{"formula": "wurtzite zinc oxide", "case": "N_i defect, charge 0, spin 1/2, about Cs symmetry, nucleus: Zn with 4 O at 1.93 to 1.97 Å, 2.69 Å from the atom with the most spin, mean of 2 alike", "xc": "DD-PBE0 on HSE06 geometries", "remark": "the isotropic part lacks core polarization", "isotropic hyperfine coupling constant of ⁶⁷Zn [MHz]": 11.7, "axial hyperfine parameter b(⁶⁷Zn) (where A∥ = a + 2b) [MHz]": 2.17}
{"formula": "cubic yttrium oxide", "case": "Zn_Y defect, charge +2, spin 3/2, on the Y site with 6 O at a mean 2.28 Å, about C3 symmetry, nucleus: Zn with 3 O at 1.94 Å, part of the defect, 2.91 Å from the atom with the most spin", "xc": "r2SCAN on HSE06 geometries", "remark": "a lower, rearranged state exists; the ground state is unsure; the isotropic part lacks core polarization", "isotropic hyperfine coupling constant of ⁶⁷Zn [MHz]": -5.38, "axial hyperfine parameter b(⁶⁷Zn) (where A∥ = a + 2b) [MHz]": 0.11}
{"formula": "wurtzite aluminum nitride", "case": "Zn_Al-S_N complex, charge +1, spin 1/2, about Cs symmetry, nucleus: Zn with 3 N at 1.91 to 2.14 Å and 1 S at 2.23 Å, part of the defect, 2.14 Å from the atom with the most spin", "xc": "r2SCAN on HSE06 geometries", "remark": "the isotropic part lacks core polarization", "isotropic hyperfine coupling constant of ⁶⁷Zn [MHz]": -45.7, "axial hyperfine parameter b(⁶⁷Zn) (where A∥ = a + 2b) [MHz]": 8.93}
{"formula": "alpha-alumina", "case": "Zn_Al-Y_Al complex, charge +1, spin 1, about C1 symmetry, nucleus: Zn with 4 O at 1.87 to 2.05 Å, part of the defect, 2.51 Å from the atom with the most spin", "xc": "PBEsol on HSE06 geometries", "remark": "the isotropic part lacks core polarization", "isotropic hyperfine coupling constant of ⁶⁷Zn [MHz]": -8.35, "axial hyperfine parameter b(⁶⁷Zn) (where A∥ = a + 2b) [MHz]": -2.15}
{"formula": "tetragonal rutile tin dioxide", "case": "Zn_Sn-Sb_Sn complex, charge 0, spin 1/2, about Cs symmetry, nucleus: Zn with 6 O at 2.05 to 2.27 Å, part of the defect, 2.27 Å from the atom with the most spin", "xc": "r2SCAN on HSE06 geometries", "remark": "the isotropic part lacks core polarization", "isotropic hyperfine coupling constant of ⁶⁷Zn [MHz]": -5.62, "axial hyperfine parameter b(⁶⁷Zn) (where A∥ = a + 2b) [MHz]": -0.16}
{"formula": "zinc blende gallium phosphide", "sg": "F-43m, No. 216", "case": "Zn_Ga-Cd_Ga complex, charge -1, spin 1/2, about Cs symmetry, nucleus: Zn with 4 P at 2.34 to 2.39 Å, part of the defect, 2.36 Å from the atom with the most spin", "xc": "HSE06", "remark": "the isotropic part lacks core polarization", "isotropic hyperfine coupling constant of ⁶⁷Zn [MHz]": -16.6, "axial hyperfine parameter b(⁶⁷Zn) (where A∥ = a + 2b) [MHz]": 3.04}
{"formula": "hexagonal La2O3", "sg": "P-3m1", "case": "Zn on La's site, charge -2, spin 1/2, about Cs symmetry, nucleus: Zn with 3 O at 2.13 to 2.14 Å, part of the defect and with the most spin", "xc": "DD-PBE0 on HSE06 geometries", "remark": "this charge is never the stable one; the isotropic part lacks core polarization", "isotropic hyperfine coupling constant of ⁶⁷Zn [MHz]": 849, "axial hyperfine parameter b(⁶⁷Zn) (where A∥ = a + 2b) [MHz]": 9.11}
{"formula": "wurtzite gallium nitride", "case": "F_i-Zn_Ga complex, charge -1, spin 1/2, about Cs symmetry, nucleus: Zn with 3 N at 1.95 to 2.02 Å and 1 F at 1.96 Å, part of the defect, 2.91 Å from the atom with the most spin", "xc": "HSE06", "remark": "the isotropic part lacks core polarization", "isotropic hyperfine coupling constant of ⁶⁷Zn [MHz]": -3.05, "axial hyperfine parameter b(⁶⁷Zn) (where A∥ = a + 2b) [MHz]": 0.30}
{"formula": "bixbyite indium oxide", "sg": "Ia-3, No. 206", "case": "Zn_In-Zn_In complex, charge -1, spin 1/2, on the In site with 6 O at a mean 2.18 Å and the In site with 6 O at a mean 2.19 Å, about C1 symmetry, nucleus: Zn with 5 O at 2.05 to 2.16 Å, part of the defect, 2.58 Å from the atom with the most spin", "xc": "r2SCAN on HSE06 geometries", "remark": "this charge is never the stable one; the isotropic part lacks core polarization", "isotropic hyperfine coupling constant of ⁶⁷Zn [MHz]": -16.1, "axial hyperfine parameter b(⁶⁷Zn) (where A∥ = a + 2b) [MHz]": 2.00}
{"formula": "diamond cubic silicon", "sg": "Fd-3m, No. 227", "case": "Ni_i-Zn_Si complex, charge 0, spin 1, about C3v symmetry, nucleus: Zn with 4 Si at 2.26 to 2.52 Å and 1 Ni at 2.30 Å, part of the defect, 2.3 Å from the atom with the most spin", "xc": "DD-PBE0 on HSE06 geometries", "remark": "the ground state is unsure; the isotropic part lacks core polarization", "isotropic hyperfine coupling constant of ⁶⁷Zn [MHz]": -4.85, "axial hyperfine parameter b(⁶⁷Zn) (where A∥ = a + 2b) [MHz]": -3.58}